First-principles data

crystal & space group & functional & remark & ΔH_f [eV atom⁻¹] \\
\hline
Ca3CdO & Pm-3m & PBEsol & - & -1.34 \\
MgCo2BiO6 & R3 & r²SCAN & - & -1.52 \\
As3S4SbTe2 & Cm, monoclinic & PBEsol & - & 0.01 \\
GaPdZr6 & Pm-3, cubic & PBEsol & - & -0.36 \\
Li2O3Pb & Cmc21, orthorhombic & PBEsol & - & -1.46 \\
Pt2TeSe & P4/mmm & RPA@r²SCAN & - & -0.04 \\
O4Rb3Re & Imm2, orthorhombic & AM05 & doubtful: it includes the strain energy of another functional's geometry & -1.56 \\
SrPbH6 & R-3 & HSE06 & doubtful: it includes the strain energy of another functional's geometry & 0.21 \\
LaSe5 & Cmcm, orthorhombic & r²SCAN+D3(BJ) & - & -0.78 \\
Ge5SiTaTi2 & C2, monoclinic & PBEsol & - & -0.49 \\
GaB2As3 & Imm2 & optB88-vdW & doubtful: it includes the strain energy of another functional's geometry & -0.01 \\
CuAgPtNiAl4 & Pmmm & HSE06 & - & -0.52 \\